DFT results

Within r²SCAN, a neutral Ti interstitial in Ti5Pd (space group P4/mmm) (24-atom cell, Ti-rich) is found to have a formation energy of 2.9 eV.
Within LDA, the neutral Ga_{Al} defect in ordered Ga0.5Al0.5P (space group P2_1/m) (32-atom supercell, referenced to the pure elements) (remark: doubtful: it includes the strain energy of another functional's geometry) is found to have a formation energy of 0.2 eV.
Within r²SCAN, the neutral V_{Al} defect (site 4 of 6) in ordered AlAs0.375Sb0.625 (space group Pm) (64-atom supercell, referenced to the pure elements) is found to have a formation energy of 3.3 eV.
Within LDA, the neutral Ru_{Ti} defect in Ti2Ru3IrAl2 (space group P4/mmm) (32-atom supercell, referenced to the pure elements) (remark: doubtful: it includes the strain energy of another functional's geometry) is found to have a formation energy of 2.7 eV.
Within LDA, the neutral C_{i} defect in V3Pd2 (space group I4/mmm) (25-atom supercell, referenced to the pure elements) (remark: doubtful: it includes the strain energy of another functional's geometry) is found to have a formation energy of -0.6 eV.
Within HSE06+D3(BJ), the neutral Ga_{In} defect (site 4 of 5) in In5GaTeSe5 (space group P3m1) (36-atom supercell, referenced to the pure elements) (remark: doubtful: it includes the strain energy of another functional's geometry) is found to have a formation energy of 0.0 eV.
Within MACE-MPA-0 (machine-learned potential), the neutral V_{P} defect in ordered Na2AgP0.5Sb0.5 (space group Amm2) (32-atom supercell, referenced to the pure elements) is found to have a formation energy of 1.4 eV.
The neutral As_{Sn} defect in cadmium tin diarsenide (space group P-4m2) (32-atom supercell, referenced to the pure elements) was studied in HSE06 (remark: doubtful: it includes the strain energy of another functional's geometry), where its formation energy equals 1.3 eV.
The neutral H_{i} defect in Rb2ScInCl6 (space group R-3) (30-atom supercell, referenced to the pure elements) was studied in r2SCAN+D3(BJ)-ATM, where its formation energy equals 1.4 eV.
Within PBEsol, the neutral P_{Al} defect (site 3 of 3) in ordered In0.25Al0.75P0.75As0.25 (space group Cm) (48-atom supercell, referenced to the pure elements) is found to have a formation energy of 2.7 eV.
A neutral Zn vacancy in Y4Au3Zn (space group P4/mmm) (32-atom cell, from the pure elements) was studied in PBEsol, where its formation energy equals 1.3 eV.
Within LDA, the neutral Mg_{Al} defect in Ca3Mg2Al (space group P2/m) (48-atom supercell, referenced to the pure elements) (remark: doubtful: it includes the strain energy of another functional's geometry) is found to have a formation energy of 0.2 eV.
The neutral V_{Ti} defect (12-fold site) in Ti2As (space group P31m) (54-atom host supercell, As-rich regime) was studied in TM (remark: doubtful: it includes the strain energy of another functional's geometry), where its formation energy equals -0.7 eV.
Within OFR2, the neutral V_{W} defect (site 1 of 3) in ordered W0.625Mo0.375 (space group P4/mmm) (32-atom host supercell, Mo-rich regime) (remark: doubtful: it includes the strain energy of another functional's geometry) is found to have a formation energy of 3.2 eV.
Within HSE06, the neutral H_{i} defect in Ta2V2CN3 (space group P3m1) (32-atom supercell, referenced to the pure elements) (remark: doubtful: it includes the strain energy of another functional's geometry) is found to have a formation energy of -0.4 eV.
A neutral La vacancy (9-fold site) in La8Ge5Sb (space group I-4) (28-atom cell, from the pure elements) was studied in r²SCAN, where its formation energy equals 2.7 eV.
The neutral Vac_{V} defect in TaVRh6 (space group P4/mmm) (32-atom supercell, referenced to the pure elements) was studied in HSE06 (remark: doubtful: it includes the strain energy of another functional's geometry), where its formation energy equals 3.8 eV.
Within HSE06, a neutral Ga-on-In antisite (site 1 of 2) in In2GaAl5N8 (space group Cm) (32-atom cell, from the pure elements) (remark: doubtful: it includes the strain energy of another functional's geometry) is found to have a formation energy of -1.6 eV.
Within TM, the neutral V_{Ba} defect in Ba2MgPtO6 (space group Fm-3m) (30-atom supercell, referenced to the pure elements) (remark: doubtful: it includes the strain energy of another functional's geometry) is found to have a formation energy of 9.3 eV.
Within WC, a neutral C vacancy in Al2CO (space group P-4m2) (32-atom cell, from the pure elements) is found to have a formation energy of 2.5 eV.
Within PBEsol, the neutral Hg_{Sn} defect in Cs2SnHg2Te4 (space group P-1) (36-atom supercell, referenced to the pure elements) is found to have a formation energy of 0.7 eV.
The neutral V_{Al} defect (site 1 of 5) in ordered In0.5Al2.5N2P (space group Cm) (36-atom supercell, referenced to the pure elements) was studied in HSE06 (remark: doubtful: it includes the strain energy of another functional's geometry), where its formation energy equals 1.4 eV.
Within PET-OMat-S+D3(BJ) (machine-learned potential), a neutral Li vacancy in CsLiSeO4 (space group F-43m) (56-atom cell, from the pure elements) is found to have a formation energy of 4.3 eV.
Within PET-OMat-S (machine-learned potential), the neutral Ti_{Co} defect (4-fold site) in Ti4Co7Ge6 (space group Im-3m) (34-atom supercell, referenced to the pure elements) is found to have a formation energy of 0.9 eV.
Within vdW-DF, a neutral H vacancy (site 2 of 4) in AlH3 (space group Cmcm) (72-atom cell, Al-rich) (remark: doubtful: it includes the strain energy of another functional's geometry) is found to have a formation energy of 1.2 eV.
The neutral V_{Ru} defect (next to 3 Ga and 5 Ti) in Ti2Ru3Ga (space group P-3m1) (36-atom supercell, referenced to the pure elements) was studied in PBEsol, where its formation energy equals 2.2 eV.
Within r²SCAN, the neutral Li_{i} defect in ordered TiW0.5Mo0.5Te4 (space group Pmm2) (24-atom supercell, referenced to the pure elements) (remark: doubtful: it includes the strain energy of another functional's geometry) is found to have a formation energy of -1.3 eV.
Within PBEsol, the neutral Rh_{Al} defect (8-fold site) in Rh3CoAl4 (space group P4/mmm) (32-atom supercell, referenced to the pure elements) is found to have a formation energy of 3.2 eV.
The neutral V_{Nb} defect (site 2 of 4) in TaNb7N5 (space group Amm2) (26-atom supercell, referenced to the pure elements) was studied in r2SCAN+SOC (remark: doubtful: it includes the strain energy of another functional's geometry), where its formation energy equals 1.9 eV.
The neutral V_{W} defect in Zr3WC4 (space group R-3m) (32-atom supercell, referenced to the pure elements) was studied in r²SCAN, where its formation energy equals 4.4 eV.
The neutral Ti_{Nb} defect (next to 1 C and 5 N) in Ti3Nb2CN4 (space group I4mm) (50-atom supercell, referenced to the pure elements) was studied in r2SCAN+D3(BJ), where its formation energy equals -1.6 eV.
The neutral La_{Au} defect in LaAuO3 (space group P2_1/m) (30-atom supercell, referenced to the pure elements) was studied in HSE06, where its formation energy equals -6.7 eV.